compound; symmetry; system; method; remark; result; expt.
TiWC2; R3m, #160; -; HSE03; -; lowest q = 0 optical phonon frequency ν_opt (minus sign if imaginary) 209.4 cm⁻¹; -
PdCd2; I4/mcm, #140; same cell size and shape as PdIn2; GGA-PBEsol; -; "electronic density of states near the Fermi level (within about 0.4 eV) 0.316 states/eV per atom; direction-averaged Drude plasma frequency 5.771 eV; free-carrier plasma energy in the ab plane 6.290 eV; ħω_p,c 4.559 eV; direction-averaged resistivity scaling figure of merit (ρ0λ) 15.00 10⁻¹⁶ Ω m²; product of resistivity and electron mean free path in the ab plane 12.85 10⁻¹⁶ Ω m²"; -
In2GaAlP4; Cm; -2.4% biaxial strain in the (100) plane; r²SCAN; -; "a-axis length 13.53 Å; lattice parameter b 3.922 Å; unit-cell edge length c 6.790 Å; D_calc 4.210 g/cm^3; avg. NN distance rNN 2.391 Å; shortest center-to-vertex distance in the In coordination polyhedron 2.479 Å"; -
RhAg3Zn4; P4/mmm, #123; -; HSE; -; electronic density of states near the Fermi level (within about 0.2 eV) 0.215 states/eV per atom; -
NbB4; P63/mmc; -; r²SCAN; -; ΔHf -0.23 eV/atom; -
Mg4NiRh; Cmmm, #65; -3% biaxial strain in (010), no Poisson relaxation; r²SCAN; without LO-TO splitting; highest-frequency Γ mode without LO–TO splitting 343 cm⁻¹; -
NiPtF6; R-3, #148; -1.5% isotropic strain within the (10-10) plane; r²SCAN; -; net spin moment 0.25 Bohr magnetons per atom; unstrained NiPtF6 (LiSbF6 type, R-3): saturation moment per atom 0.136 μB (4.2 K, magnetization vs 1/H)
La3YNi4; Cm, #8; -; r²SCAN; -; "electronic density of states near the Fermi level (within about 0.4 eV) 0.775 states/eV per atom; highest Gamma-point phonon wavenumber of the calculated cell 149.1 cm⁻¹; energy relative to the composition-weighted average of LaNi and YNi in their Cmcm forms 8.062 meV atom⁻¹"; -
Pd3Cu; P63/mmc, #194; -; WC; -; average volume per atom 14.0 Å^3/atom; -
ZrTiS4Br4; C2; -; BEEF-vdW; without LO-TO splitting; highest-frequency Γ mode without LO–TO splitting 555 cm⁻¹; -
LuSbO4; P2/c, #13; -; HSE; -; ΔHf -2.42 eV/atom; -
PtCu2Al; Pmm2, #25; -; RPA@r2SCAN; -; ΔHf -0.45 eV/atom; -
TiMoN2; Pnnm; -; optB88-vdW; -; electronic density of states near the Fermi level (within about 0.2 eV) 0.396 states/eV per atom; -
CuAuIn4; P4/mmm, #123; -; rMS-RPBEl; -; average volume per atom 22.3 Å^3/atom; -
ordered Sr0.5Ca1.5SnO4; Pm, #6; -; GGA-PBEsol; -; ε(0) 12.5; -
HfIr2In; P4/mmm; -; PET-OMat-S (machine-learned potential); -; "elastic constant C44 79.72 GPa; ν_VRH 0.318; longitudinal sound velocity vl (polycrystalline) 4.328 km/s; transverse acoustic velocity vT in polycrystalline form 2.235 km/s; Debye temperature (elastic) 288.5 K"; -